According to PBEsol, ScAgAlSn [Pmmm] has a lowest optical phonon at the zone centre (negative if imaginary) of 71.00 cm⁻¹, an electron-phonon coupling constant λ of 0.260 and an electrons' mean free path at 300 K of 13.65 nm.
According to Stillinger-Weber (force field), ZnS [P3m1] (+1.8% shear strain between [0001] and [1-100]) has an energy relative to the unstrained cell of 0.412 meV/atom and a shear stress of 0.376 GPa.